We ran DFT (PBEsol) on a Pt atom occupying a Ta lattice site in tetragonal Ta₂Si (I4/mcm, tetragonal) (1-in-16 replacement) and found that its density of states within about 0.4 eV of the Fermi level is 0.569 states/eV per atom.

When a Zn atom occupying an Ag lattice site (next to 9 Ag and 1 Sc) in tetragonal ScAg₅ (P4/mmm, tetragonal) (1-in-20 replacement) is calculated with r2SCAN meta-GGA, the density of states within about 0.4 eV of the Fermi level is 0.409 states/eV per atom.

We ran DFT (PBEsol) on tetragonal SrAuZn₃ (I4mm, tetragonal) and found that its density of states within about 0.4 eV of the Fermi level is 0.486 states/eV per atom.

When a neutral Hf vacancy (next to 6 Hf, 1 Sc and 5 Zr) in Sc3Hf4Zr4 (P-1) (44-atom cell) is calculated with r2SCAN meta-GGA, the density of states within about 0.4 eV of the Fermi level is 1.278 states/eV per atom.

We ran LAK on a Zr atom occupying a Hf lattice site (15-fold site) in hexagonal Hf₅Si₃ (P6₃/mcm, hexagonal) (with 5% zirconium) and found that its density of states within about 0.4 eV of the Fermi level is 0.448 states/eV per atom.

When YPd5Ga (P4/mmm) is calculated with r²SCAN+SOC, the density of states within about 0.4 eV of the Fermi level is 0.363 states/eV per atom.

We ran r²SCAN-L on an Y atom occupying a Sc lattice site in hexagonal ScS (P6₃/mmc, hexagonal) (1-in-18 replacement) and found that its density of states within about 0.4 eV of the Fermi level is 0.596 states/eV per atom.

When a neutral Al antisite on the Ag site (next to 2 Ag, 6 Al and 4 Co) in monoclinic Co₃Ag₂Al₃ (C2, monoclinic) (supercell of 32 atoms) is calculated with r2SCAN meta-GGA, the density of states within about 0.4 eV of the Fermi level is 0.405 states/eV per atom, the spin polarisation near the Fermi level is -27.35 %, the net spin moment of the cell is 17.37 μB and the largest spin moment on one atom is 1.610 μB.

We ran DFT (PBEsol) on a neutral In vacancy in Mg6InAl (P4/mmm) (32-atom cell) and found that its density of states within about 0.4 eV of the Fermi level is 0.400 states/eV per atom.

We ran DFT-LDA on SrCuZn (P-62m) and found that its density of states within about 0.4 eV of the Fermi level is 0.587 states/eV per atom.

We ran r2SCAN meta-GGA on a neutral Ir-site vacancy in tetragonal Sc₂IrCu (P4/mmm, tetragonal) (supercell of 32 atoms) and found that its density of states within about 0.4 eV of the Fermi level is 0.600 states/eV per atom.

When a neutral Fe vacancy (site 2 of 4) in MgSc3Fe8 (R3m) (36-atom cell) is calculated with DFT (PBEsol), the density of states within about 0.4 eV of the Fermi level is 0.992 states/eV per atom, the spin polarisation near the Fermi level is -8.71 %, the net spin moment of the cell is 28.48 μB and the largest spin moment on one atom is 1.585 μB.

We ran HISS+SOC on ZrTe2 (P63mc) and found that its density of states within about 0.4 eV of the Fermi level is 0.195 states/eV per atom.

When a Cl atom occupying a Te lattice site in trigonal Zr₆RuTe₂ (P31m, trigonal) (1-in-6 replacement) is calculated with r²SCAN+D3(BJ)-ATM, the density of states within about 0.4 eV of the Fermi level is 0.746 states/eV per atom.

We ran DFT (PBEsol) on Zn substituting for Al in CrCuAl (P4/nmm) (1 in 8) and found that its density of states within about 0.4 eV of the Fermi level is 0.467 states/eV per atom.

When a Ni atom occupying an In lattice site in TiAl3-type Pd₃In (I4/mmm, tetragonal) (1-in-8 replacement) is calculated with HSE03, the density of states within about 0.4 eV of the Fermi level is 0.423 states/eV per atom, the spin polarisation near the Fermi level is -4.80 %, the net spin moment of the cell is 1.169 μB and the largest spin moment on one atom is 1.096 μB.

We ran N12 on Hf2Nb3TiC6 (C2/m) and found that its density of states within about 0.4 eV of the Fermi level is 0.315 states/eV per atom.

When a neutral As antisite on the Pd site in hexagonal La₂PdAs₂ (P6₃/mmc, hexagonal) (supercell of 30 atoms) is calculated with DFT (PBEsol), the density of states within about 0.4 eV of the Fermi level is 0.317 states/eV per atom.

When W substituting for Zr (site 1 of 2) in HfZr2TiN4 (P4mm) (1 in 8) is calculated with HSE06 hybrid DFT, the density of states within about 0.4 eV of the Fermi level is 0.284 states/eV per atom.

We ran HISS on triclinic TiSnSe₄ (P1̄, triclinic) (remark: doubtful: the cell's symmetry or starting geometry may have kept it from a lower structure) and found that its density of states within about 0.4 eV of the Fermi level is 0.134 states/eV per atom.

When a Sn atom occupying a Mg lattice site in rhombohedral Ca₄MgIn₃ (R3̄m, rhombohedral) (1-in-4 replacement) is calculated with HSE12s, the density of states within about 0.4 eV of the Fermi level is 0.412 states/eV per atom.

When Fe3CoSi4 (R3) is calculated with DFT-LDA, the density of states within about 0.4 eV of the Fermi level is 0.843 states/eV per atom, the spin polarisation near the Fermi level is -3.33 % and the largest spin moment on one atom is 0.338 μB.

We ran HISS on CaLaNi4Ge2 (P-6m2) and found that its density of states within about 0.4 eV of the Fermi level is 0.448 states/eV per atom.

We ran DFT (PBEsol) on a neutral Cu-site vacancy in tetragonal Sc₂CuGa₂ (P4/mbm, tetragonal) (supercell of 30 atoms) and found that its density of states within about 0.4 eV of the Fermi level is 0.663 states/eV per atom.